First-principles data

Crystal, Symmetry, Case, Method, Remark, Result
rhombohedral barium titanate, -, B at an interstitial site, DFT-r2SCAN, a lower state may be missing, unpaired electrons (charge +3) 0.0; unpaired electrons (charge +2) 1
CH₂C(CH₂)O on the (111) surface of platinum, -, -, rev-vdW-DF2, -, net Bader charge on the adsorbate -0.21 e; work function change on adsorption (one adsorbate per 1.29 nm²) -0.48 eV; highest harmonic wavenumber of the adsorbate 3077 cm-1
gas-phase dissociative electron attachment e⁻ + Ti(OMe)4 → Ti(OMe)3 + OCH3⁻, -, -, B2GP-PLYP-D3(BJ)//ωB97X-D3(BJ), not checked against measurements, thermochemical threshold energy at 0 K 2.62 eV
the reaction Al(N(CH3)2)F* → Al(N(CH3)2)* + F* on Al-terminated γ-TiAl(110), -, -, harmonic transition-state theory on r²SCAN+rVV10//rev-vdW-DF2, the same calculation in rev-vdW-DF2 missed its lab check on barriers; the slab's lower magnetic state isn't used, "log10 of the forward rate constant in s⁻¹ (200 °C) 1.2; log10 of the forward rate constant in s⁻¹ (300 °C) 3.2; log10 of the forward rate constant in s⁻¹ (400 °C) 4.5; log10 of the backward rate constant in s⁻¹ (300 °C, per site at unit coverages) 11.1"
bixbyite indium oxide, -, "N-for-O substitution, charge 0, spin 1/2, about C1 symmetry, nucleus: In with 5 O at 2.14 to 2.27 Å and 1 N at 2.18 Å, 2.18 Å from the atom with the most spin", PBEsol on HSE06 geometries, the isotropic part lacks core polarization, isotropic ¹¹⁵In hyperfine coupling a -153 MHz; axial ¹¹⁵In hyperfine coupling b (A∥ = a + 2b) -2.58 MHz
zinc-blende SiGe, F-43m, "B on Ge's site next to a vacancy of Si, an ordered alloy, charge -1, spin 1, about C3v symmetry, nucleus: Si with 4 Ge at 2.40 to 2.41 Å, 6.2 Å from the atom with the most spin, mean of 6 alike", PBEsol on HSE06 geometries, the ground state is unsure, net spin on the atom (in its Voronoi cell) 0.019 electrons
12.5% Ce-substituted polar orthorhombic HfO₂ (Pca21) with layer-by-layer dopant filling of adjacent cation planes normal to a, -, "polar–spacer layer exchange pathway, uniform ferroelectric switching in a Hf₂₈Ce₄O₆₄ supercell at zero stress", DFT-PBEsol, the same calculation in r2SCAN+rVV10 missed its lab check; another path to the same state is lower; real films switch at far lower fields, intrinsic coercive field from the path's steepest slope (forward) 15.5 MV/cm; intrinsic coercive field from the path's steepest slope (backward) 15.5 MV/cm
gas-phase fragmentation of the W(OH)₂⁻ anion to W(OH)⁻ and neutral OH, -, -, ωB97M-V//ωB97X-D3(BJ), not checked against measurements, dissociation energy at 0 K 4.97 eV